Computed values

Calculations on a Cl atom (bonded to Mo; one of 2 alike) of intact adsorbed MoOCl4 on TiN(111) slab capped by a complete O plane in place of the next N plane, with one O–H bond per three capping O atoms (surface coverage 1.08 nm⁻²) with r2SCAN on r2SCAN+rVV10 geometries (remark: an idealized termination; a bond of the surface opens; a charge-transfer final state, so the main line may lie higher) yield a Cl Bader charge (core-hole state, incl. hole charge) of 0.03 e and an adsorbate's uptake of Bader electrons in response to core ionisation (overstates the charge transfer) of 0.79.
Calculations on a slab model of the orthorhombic Pca21 HfO2 (011) surface (free-standing, 8 cation layers) (c as the polar axis, O exchanged for F on the negative surface and F⁻ adsorbed on the positive surface, 3 of each per 1×2 cell of area 74 Å²) with LDA on r2SCAN+rVV10 geometries (remark: not checked against measurements; includes the effect of the field from its faces' net charge; it may have no barrier to the lower form; rough, as the bare film leaves this phase; only metastable) yield a per-pair energy of placing charges on the bare film's surfaces by reaction with HF and elimination of H2O (negative means energetically favourable) of -2.272 eV.
With PBEsol, we obtain for AlN in the sodium chloride structure with Zn occupying 12.5% of the cation positions and 4.17% of the N positions left vacant to balance the charge (unstressed, disorder represented by a single Al42Zn6N46 quasirandom cell) (remark: not checked against measurements) a cell parameter a of 4.085 Å.
Calculations on Au_ad on free-standing puckered single-layer SnSe with HSE06 (remark: not checked against measurements) yield a binding energy of the free neutral atom to the sheet (positive if bound) of 1.30 eV.